substitutional As on the Si site at the Si-terminated CoSi2(111)/Ta-terminated WC-type TaN(0001) coincidence interface (0.86 nm² of interface per solute atom, surface cell ratio 7:12, relative rotation 10.9°, residual TaN strain -2.2% / -2.2%) was studied in r2SCAN (remark: not checked against measurements; an idealized interface, with no sites tried inside the TaN; the conductor would break within itself first), where its free-surface segregation energy from a substitutional site in bulk CoSi2 (negative if bound) (solute on the TaN fracture surface) equals -1.71 eV.